Calculated properties

- reaction [TiO(H₂O)₅]²⁺ + C₂H₈O₇P₂ ⇌ [Ti(C₂H₇O₇P₂)(OH)(H₂O)₃]²⁺ + 2 H₂O in aqueous solution, ligand, in any protonation state: 1-hydroxyethane-1,1-diphosphonate: r2SCAN-D4/SMD//B3LYP-D4 with 12 explicit outer waters (remark: not checked against measurements, and ωB97M-V/SMD's mean absolute error on binding constants is 1.8 log units) log K at 25 °C 3.4
- interstitial N at the Al₃Sc(111)/Ti-terminated TiN(111) coincidence interface, A = 0.87 nm² per solute, coincidence lattice of 1:4 surface meshes, azimuthal rotation 0°, TiN strained by -3.4% and -3.4%: RPBE (remark: the same calculation in r2SCAN missed its lab check; an idealized interface, with no sites tried inside the TiN; the conductor would break within itself first) solute-induced change in the work of separation per solute atom in the Rice-Wang model, solute on the Al₃Sc side after fracture (negative = embrittling) 0.18 eV
- silicon (No. 227), Al_Si at the (111) CTB, -1 charge state, referenced to the corresponding site in the bulk: PBEsol on rescaled r2SCAN geometries (VASP) (remark: not checked against measurements) site energy at 1.2 Å from the fault center (hexagonal stacking) -0.023 eV, site energy at 2.0 Å from the fault center (cubic stacking) -0.016 eV
- A15 V₃Co, r2SCAN-relaxed structure: PBEsol + Boltzmann transport with a constant mean free path (remark: the same calculation in r2SCAN missed its lab check) ordinary Hall effect (OHE) coefficient at 295 K (weak field, negative for electrons) 0.422 ×10⁻¹⁰ m³/C